Simulation summary

- Zr2Sn3S5Se5 in Cm, #8: HISS calculated E_gap 1.0 eV
- La2CrGa6 in Fm-3m, #225, (110) facet, 9.4 Å thick layer: r²SCAN (remark: not the ground state) calculated E_gap 0.0 eV